Formula & Case & Functional & Remark & Equilibrium defect charge for any Fermi-level position in the band gap of 4H-SiC [e] \\
\hline
Ge on Si's site near the interface of nitrided SiO2 on the polar faces of 4H-SiC & 3.2 Å into the 4H-SiC from interface 1, the Si face, (0001), of 4H-SiC against nitrided SiO2 & r2SCAN & one site in one model; shallow levels aren't counted & 0.00 \\